Computed values

crystal, symmetry, case, method, remark, result
Ag1 As2 Au1 Ca2, P-6m2, -, DFT (LDA), doubtful: it includes the strain energy of another functional's geometry, ΔEf -0.86 eV per atom
Al8 Ni3, C2/m, "Cu at the Ni position (Cu_{Ni}) (next to 12 Al), substituted fraction x = 1/9", r2SCAN+rVV10, -, D(E) averaged from about 0.4 eV below to about 0.4 eV above EF 0.440 states/eV per atom
Ag1 Ti2, I4/mmm, "Y at the Ti position (Y_{Ti}), substituted fraction x = 1/18", hybrid DFT (HSE06), -, D(E) averaged from about 0.4 eV below to about 0.4 eV above EF 0.412 states/eV per atom
Pd2O3, Cmmm, "neutral Pd interstitial, 30-atom cell", DFT (r2SCAN), "doubtful: the cells may differ in a second way, such as a distortion that only some of them made, so their differences needn't come from the stated change", D(E) averaged from about 0.4 eV below to about 0.4 eV above EF 0.352 states/eV per atom
Al3 In1 P3 Sb1 (11-20), R3m, 4.1 Å thick, hybrid DFT (HSE06), -, theoretical Eg^dir 2.640 eV
Hg1 Mo1 Ni2, P4/mmm, -, PET-OMat-S (machine-learned potential), -, elastic stiffness coefficient c44 69.97 GPa; Hill-averaged Poisson ratio 0.341; longitudinal sound velocity vl (polycrystalline) 4.504 km s⁻¹; aggregate shear-wave velocity VS 2.215 km s⁻¹; Debye temperature from elastic wave velocities 304.0 K
Al4 Ca2 Cu1 Pt3, P-4m2, "neutral Al-on-Pt antisite defect (Al_{Pt}) (4-fold site), supercell size: 30 atoms, reference: pure elements", vdW-DF3-opt1, doubtful: it includes the strain energy of another functional's geometry, formation enthalpy 1.81 eV
Al6 As1 P5, C2, -, GFN1-xTB (tight binding), -, compression modulus 70 GPa
As1 S1 Sc2 (11-20), R-3m, 13.1 Å thick, DFT (r2SCAN), -, theoretical band gap Eg 0.00 eV
In5P2As3, I-4m2, "(100) surface, 8.5 Å film", r2SCAN+D4, -, electron affinity χ 3.92 eV
Ga1 Ni1 O3, -, "(001)-oriented film, ~9 Å thick ({0001} of the parent hexagonal lattice), outermost Ga replaced by Sc", DFT (PBEsol), -, maximum local spin moment 1.253 Bohr magnetons
Ga8 S2 Se3 Te3, Cm, "Cd at the Ga position (Cd_{Ga}) (site 4 of 8), substituted fraction x = 1/16", PET-OMAD-S+D3(BJ) (machine-learned potential), -, substitution energy E_sub 0.44 eV